Computed values

V₂MoB₆ in #191, neutral Mo vacancy, supercell size: 54 atoms / HSE06 / density of states within about 0.4 eV of the Fermi level 0.287 states/eV per atom
CdSn4Te5 in I4/mmm / PBEsol / density of states within about 0.2 eV of the Fermi level 0.146 states/eV per atom / shear modulus (Hill average) 26.02 GPa / Young's modulus (Hill average) 66.17 GPa / elastic constant C11 80.76 GPa / elastic constant C12 48.55 GPa / elastic constant C13 12.49 GPa
CaPdAs₂ in #11, neutral Ca vacancy, 32-atom supercell, elemental reference states / PET-OMat-S (machine-learned potential) / formation energy 3.10 eV
NaLi₂BiBr₆ in #146, neutral interstitial Bi, supercell size: 40 atoms / r2SCAN / largest shift of a host atom 2.373 Å
YbZnPb, (10-10) film, about 8 Å thick / PBEsol (remark: doubtful) / density of states within about 0.2 eV of the Fermi level 2.189 states/eV per atom
AsP5 in Cm, sheet, 1 layer / r2SCAN+D3(BJ) / cleavage energy 0.42 J/m²
GaTaO4 in C2/m, (110) surface, 10.8 Å film / MS-PBEl (remark: doubtful: it includes the strain energy of another functional's geometry) / surface energy 0.64 J/m²
Pb4CdTe2S3 in Immm / HSE06 / mean distance from S to its 6 nearest neighbours 3.030 Å